{"compound": "the gas-phase dissociative electron attachment e⁻ + AsHBr2 → AsBr2 + H⁻", "method": "CCSD(T)//ωB97X-D3(BJ)", "remark": "not checked against measurements", "minimum energy thermochemically required for the reaction at 0 K [eV]": 2.04}
{"compound": "5-layer stack of WS2 in AbA BcB CbC AcA CaC stacking", "system": "registry given bottom first, anions in caps", "method": "r2SCAN+rVV10", "remark": "not checked against measurements", "valence band edge Ev at the zone centre relative to the vacuum above the top surface [eV]": -5.287, "wavefunction weight on layer 1 from the bottom at the valence band edge Ev [%]": 6, "wavefunction weight on layer 2 from the bottom at the valence band edge Ev [%]": 31, "wavefunction weight on layer 3 from the bottom at the valence band edge Ev [%]": 40, "wavefunction weight on layer 4 from the bottom at the valence band edge Ev [%]": 20, "wavefunction weight on layer 5 from the bottom at the valence band edge Ev [%]": 3}
{"compound": "SiH2 over Ru(0001) partly covered by a (2×2) O adlayer of one-quarter monolayer in hcp threefold hollows", "system": "molecular adsorption, coverage 0.99 nm⁻²", "method": "RPBE", "remark": "not checked against measurements; a bond of the surface opens", "adsorbate binding energy Eb (more negative = stronger binding) [eV]": -3.71}
{"compound": "Cl-loss channel forming LaCl2(PH3)⁻ in DEA to gaseous LaCl3(PH3)", "method": "r2SCAN-D4//ωB97X-D3(BJ)", "remark": "not checked against measurements; a ground state's spin is unsure", "minimum energy thermochemically required for the reaction at 0 K [eV]": 4.23}
{"compound": "bare Cu(111)", "system": "surface Cu atom (bonded to 9 Cu, and to C of the adsorbate; 0.1 Å above the adsorbate-free surface's top heavy atom; one of 2 alike) beside intact adsorbed tricarbonyl(1,3-cyclohexadiene)ruthenium, coverage 1.14 per nm²", "method": "r2SCAN on r2SCAN+rVV10 geometries", "remark": "at best metastable, as a reacted form is lower", "initial-state Bader charge of Cu (no core hole) [e]": 0.05, "Bader charge of Cu with the core hole (hole charge included) [e]": 0.52, "initial-state ΔBE(Cu 2p3/2) range across like atoms (max − min) [eV]": 0.17}
{"compound": "wurtzite AlN", "space_group": "P63mc", "system": "Ga on Al's site, neutral", "method": "HSE06", "on-site IFC of Ga (softest axis) [eV/Å²]": 19.0, "middle eigenvalue of the on-site force-constant matrix of Ga [eV/Å²]": 20.5, "Ga self-force constant along the stiffest principal axis [eV/Å²]": 20.5}
{"compound": "diamond cubic Si", "space_group": "Fd-3m", "system": "Zn on Si's site next to interstitial Fe, charge -1, spin 3/2, about C3v symmetry, nucleus: Si with 4 Si at 2.34 to 2.39 Å and 1 Fe at 2.46 Å, 2.46 Å from the atom with the most spin, mean of 3 alike", "method": "DD-PBE0 on HSE06 geometries", "remark": "the isotropic part lacks core polarization", "A_iso(²⁹Si) [MHz]": -0.35, "anisotropic part b of the silicon-29 hyperfine interaction (where A∥ = a + 2b) [MHz]": 1.32}
{"compound": "ZnO (P63mc) with Ge on 2.08% of the Zn sites (8.8×10²⁰ cm⁻³)", "system": "periodic array of neutral dopants, at the undoped r2SCAN lattice, no spin-orbit coupling", "method": "HSE06 on r2SCAN geometries", "remark": "not checked against measurements", "no. of mobile electrons per dopant atom": 2, "computed host bandgap before doping [eV]": 2.513}
{"compound": "Cu2ScSi2", "space_group": "I4/mmm", "method": "HSE06", "remark": "not checked against measurements", "AFS (sum of spin-up and spin-down) [Å⁻²]": 16.6, "mean Fermi velocity vF [×10⁵ m/s]": 9.26, "N(EF) [states/(eV atom)]": 0.168}
{"compound": "ZrHfO4", "space_group": "Pc", "system": "hydrogen–vacancy defect pair (H_i–v_O), polar orthorhombic phase, Hf and Zr in alternate (001) planes, charge -3, on the O site with 2 Zr at 2.04 to 2.16 Å and 1 Hf at 2.13 Å, atom: O with 2 Hf at 2.05 to 2.14 Å and 2 Zr at 2.05 to 2.85 Å, 4.0 Å from the defect", "method": "HSE06 ΔSCF on r2SCAN geometries", "remark": "such values missed their lab check", "O 1s XPS chemical shift vs. the equivalent site in the defect-free crystal [eV]": -0.83, "ΔEB(O 1s) relative to the perfect-crystal O site average [eV]": -0.60}
{"compound": "aqueous conversion of [MoF2(OH)3(H2O)]⁻ (octahedral, triplet) to [MoF2(OH)3]⁻ (trigonal bipyramidal, triplet)", "system": "balancing H2O in the liquid state", "method": "ωB97M-V/SMD//B3LYP-D4 with 12 explicit outer waters and a learned potential's vibrations", "remark": "not checked against measurements; unsure by about 10 kJ/mol", "ΔG° at 25 °C [kJ/mol]": 13.0}
{"compound": "H⁺ fragment ion production via e⁻ + InH(NH2)2 → In(NH2)2 + H⁺ + 2e⁻ in the gas phase", "method": "CCSD(T)//ωB97X-D3(BJ)", "remark": "not checked against measurements", "minimum energy thermochemically required for the reaction at 0 K [eV]": 16.65}
{"compound": "the aqueous cleavage of the Ga-P bond of Ga(OH)2(H2O)-PH2 (a cluster model of GaP) by HF", "system": "no further explicit waters, etchant at 1 mol/L, a path on which the metal first binds the new group", "method": "DLPNO-CCSD(T)/CBS//B3LYP-D4 plus ωB97M-V/SMD solvation", "remark": "this method missed its lab check; includes the metal's uptake of water; the metal may hold too few waters", "Gibbs free energy of the product complex relative to the separated reactants at 25 °C [kJ/mol]": -33.7}
{"compound": "one Zn atom on free-standing monolayer 1H-WSe2 with one Se vacancy in the upper face", "method": "HSE06+rVV10 on r2SCAN+rVV10 geometries", "remark": "the same calculation in r2SCAN+rVV10 missed its lab check", "E_sheet + E_free atom − E_sheet+atom at the most stable site [eV]": 1.06, "ETS − E_free atom for penetration through the sheet [eV]": 3.28, "energy of the most strongly bound site measured from the adatom state on the pristine sheet [eV]": -0.84, "ETS for penetration vs. adatom on the pristine sheet [eV]": 3.49}
{"compound": "α-GeTe", "system": "substitutional lead on the germanium site (Pb_Ge), μi = μi(pure element) for every species", "method": "r2SCAN+rVV10 with HSE06 band edges", "remark": "not checked against measurements", "formation energy ΔEf with the Fermi level at the center of the bandgap [eV]": -0.55, "favored charge state for the Fermi level at the gap center [e]": 0.00}
{"compound": "anatase polymorph of TiO2 with 1 La and 1 V incorporated substitutionally at Ti sites for every 8 formula units", "system": "lowest in energy of the configurations sampled, Cm structure relaxed to zero stress, undistorted anatase axes a ≤ b", "method": "LDA", "remark": "the same calculation in PBEsol on the r2SCAN+rVV10 structure missed its lab check; functionals give different space groups", "aa component of the electronic dielectric tensor": 6.39, "bb component of the electronic dielectric tensor": 6.26, "optical-frequency dielectric constant for E ∥ c": 5.60}
{"compound": "(010)-oriented NiSi (Pnma axes, b shortest) with 0.9 hydrogen atoms per square nanometer adsorbed on its previously bare surface", "system": "reaction 1/2 H2(g) → H(surface), cell area 1.13 nm²", "method": "rev-vdW-DF2//r2SCAN+rVV10", "remark": "not checked against measurements; the starting surface has a lower form", "average reaction energy from zero to this coverage [eV]": -0.53}
{"compound": "cluster of 4 Ir atoms on the bare monoclinic HfO2(-111) surface", "system": "before reaction with the surface", "method": "rev-vdW-DF2", "remark": "the same calculation in r2SCAN+rVV10 missed its lab check", "energy of the heaped or upright form less the flat-lying form [eV]": -0.15}
{"compound": "single Zn atom on suspended single-layer 1T-HfS2 with one V_S in the top face", "method": "HSE06+rVV10 on r2SCAN+rVV10 geometries", "remark": "the same calculation in r2SCAN+rVV10 missed its lab check", "E_sheet + E_free atom − E_sheet+atom at the most stable site [eV]": 1.16, "ETS − E_free atom for penetration through the sheet [eV]": 0.93, "energy of the most strongly bound site measured from the adatom state on the pristine sheet [eV]": -0.97, "ETS for penetration vs. adatom on the pristine sheet [eV]": 1.13}
{"compound": "cubic diamond (C)", "system": "substitutional yttrium dopant (Y_C)", "method": "G0W0 from r2SCAN + r2SCAN relaxation energies", "remark": "a charge may not be stable; not converged with the cell's size; an unsure finite-size correction; less sure for a partly filled d or f shell; the host's gap may be too narrow; a doubtful quasiparticle; not checked against measurements", "(2+/1+) defect level above the top of the valence band [eV]": 0.49}
{"compound": "amorphous In-Ga-Zn oxide (In:Ga:Zn = 2:2:1)", "system": "Ga atom (bonded to 4 O; 3.82 Å from the defect) at interstitial H (charge -1; as H on metal; nearest metals Ga at 1.6 Å, In at 2.5 Å, Zn at 3.3 Å, Zn at 3.3 Å and In at 3.3 Å)", "method": "LAK on r2SCAN geometries", "remark": "such values missed their lab check; a learned potential made the glass; usually not the lowest form at this charge", "⁷¹Ga quadrupole coupling constant (C_Q) [MHz]": -16.8}
{"compound": "adsorbate-free Mo(110) surface", "system": "ordered monolayer of the phosphonic acid C12H24F3O3P (R-PO(OH)2 → RPO3H* + ½ H2, R = 12,12,12-trifluorododecyl)", "method": "rev-vdW-DF2", "remark": "not checked against measurements; a small difference, which magnifies errors", "differential reaction energy per molecule from 3.58 to 4.09 molecules/nm² (negative = favorable) [eV]": -3.7, "differential reaction energy per molecule from 4.09 to 4.77 molecules/nm² (negative = favorable) [eV]": -4.5}
{"compound": "3C-SiC", "space_group": "F-43m", "system": "substitutional beryllium on the carbon site (Be_C), defect charge +4, off-center Be resembling an interstitial next to a vacancy, scattering by free carriers excluded, 1e20 defects per cm³, at 300 K within the RTA", "method": "PBEsol (partly with r2SCAN force constants) + T-matrix and Boltzmann transport", "remark": "the same calculation in r2SCAN missed its lab check on dopants that give free carriers; the defect's scattering is probably a little low; may not be converged in the phonon mesh; from a small supercell, whose images affect the defect strongly", "frequency up to which the spectral thermal conductivity integrates to 50% of κ_lat [THz]": 2.3, "MFP below which phonons contribute 50% of the lattice thermal conductivity [nm]": 1900}
{"compound": "isolated neutral Se–Cd diatomic system", "system": "lowest-energy state found, with respect to the isolated atoms", "method": "scalar-relativistic LDA", "remark": "not checked against measurements", "interaction energy at a separation of 0.7 Å [eV]": 783.7, "interaction energy at a separation of 0.8 Å [eV]": 481.2, "interaction energy at a separation of 0.9 Å [eV]": 293.4, "interaction energy at a separation of 1 Å [eV]": 178.7, "interaction energy at a separation of 1.1 Å [eV]": 110.3, "interaction energy at a separation of 1.2 Å [eV]": 69.01}